Computed values

PdNi2ZnCd2 in I4mm
functional: WC
remark: doubtful: it includes the strain energy of another functional's geometry
energy of mixing from PdNi2Zn3 and PdNi2Cd3 in the P4/mmm structure: 29.27 meV/atom